First-principles data

compound, symmetry, method, wavelength (dip in reflectance) [nm], reflectance (dip in reflectance) [%]
La2YScBi4, P2/m, r²SCAN+rVV10, 530, 41
Ir4PtAl5, P4/mmm, DFT-r2SCAN, 400, 34
Cu6ZnSn, "P-6m2, no. 187", DFT-r2SCAN, 470, 49
Sr6BiO8, "Fm-3m, no. 225", DFT-r2SCAN, 440, 9
Ba6Sn2NS, "Fm-3m, no. 225", r²SCAN+rVV10, 410, 37
TiNiAs2, Pnma, DFT-r2SCAN, 500, 46
ScZrAu2, "P4/mmm, no. 123", DFT-r2SCAN, 440, 30
tricopper silicide, "P6_3/mmc, no. 194", DFT-r2SCAN, 660, 40
Sc5Si2Bi2, Cmce, DFT-r2SCAN, 410, 41
Au2NbAl, "P4/mmm, no. 123", DFT-r2SCAN, 670, 47
Ba4Ir3Ag, Pm, DFT-r2SCAN, 580, 44
Ba2SnSbO6, "Fm-3m, no. 225", DFT-r2SCAN, 560, 1
La5B2N6, "C2/m, no. 12", DFT-r2SCAN, 640, 21
Sc2Mg3Pd4, P-3m1, DFT-r2SCAN, 420, 38
ordered LaIn0.25Ga0.75, "R-3m, no. 166", DFT-r2SCAN, 650, 58
CaY4Au5, P4/mmm, DFT-r2SCAN, 460, 28
Zr2CoZn, "P4/mmm, no. 123", DFT-r2SCAN, 420, 45
Ti2V2Ni, "I4/mmm, no. 139", DFT-r2SCAN, 440, 50
Ti3Nb2Rh2, I4/mmm, DFT-r2SCAN, 460, 51
ErPdSi, "Pmmn, no. 59", DFT-r2SCAN, 480, 44
CaLaCuAl7, "P4mm, no. 99", DFT-r2SCAN, 740, 58
Y2Pd4GaSn3, "P-4m2, no. 115", DFT-r2SCAN, 400, 35
ScRh4Zn8, "I4/mmm, no. 139", DFT-r2SCAN, 580, 43
Zr6GaP2, "P-62m, no. 189", DFT-r2SCAN, 430, 40